At the r2SCAN level, wurtz-stannite Cu2MgSiS4 shows a ΔE_f of -0.8 eV/atom.
At the r2SCAN+U+rVV10 level, ZnMn2Cl6 (space group No. 58) shows a largest site-resolved magnetic moment of 4.47 Bohr magnetons, a magnetization of 0.00 T and a FM stabilisation energy against the most favourable competing order of -15 meV per magnetic atom.
At the PBEsol+DMFT at 600 K level, rutile MnO2 (double counting: following, kelvin: 600) shows a spectral weight on magnetic ions normalised to the total at the poorer edge of the DMFT energy gap, assigned 0 if there is no gap or a broad band sets it of 55 %.
According to r2SCAN+rVV10, CrTiO4 (space group No. 65) has an atomic volume of 10 Å³/atom.
According to r2SCAN, Mo2Co3Si (space group P63/mmc) has an atomic volume of 12 Å³/atom.
At the HSE06 level, CaMgB4O8 (space group C2) shows a calculated band-gap energy of 7.0 eV.
At the r2SCAN level, OsNF5 (space group No. 2) shows a density of 4.84 g/cm^3 and a cohesion energy of 4.07 eV/atom.
At the r2SCAN level, CdClF (space group No. 166) shows a ΔE_f of -1.9 eV/atom.
At the a learned potential, quasi-harmonic to first order, on a structure that the potential relaxed and DFT didn't level, CaCo2O4 (space group No. 59) shows a MLIP-predicted c-axis CTE at 300 K of 5.1 ppm/°C.
At the r2SCAN level, LiV2H6 (space group No. 139) shows a magnetic moment of 0.0 μ_B/atom.
At the PBE level, IrPb (space group No. 194) shows a shear modulus G of 45 GPa and an elastic modulus of 119 GPa.
According to r2SCAN+rVV10, He2NiO2 (space group No. 166) has an atomic volume of 13 Å³/atom.
At the r2SCAN+U level, HeMn2F6 (space group No. 5) shows a magnetic moment of 0.9 μ_B/atom.
At the r2SCAN+U+rVV10 level, MgZn2MnO4 (space group No. 156) shows a magnetic moment of 0.0 μ_B/atom.
At the r2SCAN+rVV10 level, Li7Ag5S6 (space group No. 1) shows a magnetic moment of 0.0 μ_B/atom.
At the HSE06 level, NaAl(CN2)2 (space group No. 166) shows an atomic volume of 11 Å³/atom.
According to r2SCAN, the (11-22) alpha-quartz-type BeF2 surface has an E_surf of 0.8 J m⁻².
According to r2SCAN, BaCdAs (space group No. 12) has an atomic volume of 29 Å³/atom.
At the r2SCAN+U level, RbCrF6 (space group No. 148) shows a calculated band-gap energy of 0.8 eV.
At the r2SCAN+rVV10 level, Na2LiIn2Bi3 (space group No. 63) shows an atomic volume of 30 Å³/atom.
At the r2SCAN level, L10 PtCd shows a B_0 of 159 GPa.
At the r2SCAN level, Ba2Mn3P2O2 (space group I4/mmm) shows an atomic volume of 19 Å³/atom.
At the HSE06 level, Rb2Ti3Ru3Te6 (space group No. 174) shows a calculated band-gap energy of 0.6 eV.
According to r2SCAN, ReTcO4 (space group No. 13) has a ΔE_f of -1.7 eV/atom.